Compound; Case; Method; Remark; Result
WSe2 bilayer in the fully eclipsed AA configuration (AbA AbA); at +1% biaxial strain, sites lettered from the bottom, anions in capitals; DFT-LDA; not checked against measurements; "relative energy with respect to AbA BcB stacking 72.15 meV per unit cell; perpendicular distance between facing atomic planes of neighbouring layers 3.809 Å"
MoS2 bilayer in the fully eclipsed AA configuration (AbA AbA); at -4% biaxial strain, sites lettered from the bottom, anions in capitals; rev-vdW-DF2; "not checked against measurements; sensitive to the choice of valence shells"; "relative energy with respect to AbA BcB stacking 60.82 meV per unit cell; perpendicular distance between facing atomic planes of neighbouring layers 3.636 Å"
bilayer of H-WSTe (S-W-Te from the bottom) on WSe2 in AbA AbA stacking; sites lettered from the bottom, anions in capitals, strained to a common lattice; DFT-LDA; not checked against measurements; "relative energy with respect to AbA BcB stacking 80.96 meV per unit cell; perpendicular distance between facing atomic planes of neighbouring layers 3.706 Å; electrostatic potential jump from the vacuum below to the vacuum above 1324.5 mV"
a bilayer of H-WSTe (Te-W-S from the bottom) on MoSe2 in AbA AbA stacking; sites lettered from the bottom, anions in capitals, strained to a common lattice; r²SCAN+rVV10; not checked against measurements; "relative energy with respect to AbA BcB stacking 63.25 meV per unit cell; perpendicular distance between facing atomic planes of neighbouring layers 4.038 Å; electrostatic potential jump from the vacuum below to the vacuum above -1370.5 mV"
bilayer of WSSe (S-W-Se from the bottom) on WSe2 with its upper layer shifted 1/6 of the cell's long diagonal from AbA AbA stacking; sites lettered from the bottom, anions in capitals, strained to a common lattice, AbA BcB is at 1/3; r²SCAN+rVV10; not checked against measurements; "relative energy with respect to AbA BcB stacking 46.81 meV per unit cell; perpendicular distance between facing atomic planes of neighbouring layers 3.530 Å; electrostatic potential jump from the vacuum below to the vacuum above 648.0 mV"
bilayer of WSSe (Se-W-S from the bottom) on MoSSe (S-Mo-Se from the bottom) in AbA CaC stacking; sites lettered from the bottom, anions in capitals, strained to a common lattice; optB86b-vdW; "not checked against measurements; sensitive to the choice of valence shells"; "relative energy with respect to AbA BcB stacking -0.81 meV per unit cell; perpendicular distance between facing atomic planes of neighbouring layers 3.238 Å"
MoSe2 bilayer in the fully eclipsed AA configuration (AbA AbA); at +2% biaxial strain, sites lettered from the bottom, anions in capitals; DFT-LDA; not checked against measurements; "relative energy with respect to AbA BcB stacking 82.89 meV per unit cell; perpendicular distance between facing atomic planes of neighbouring layers 3.790 Å"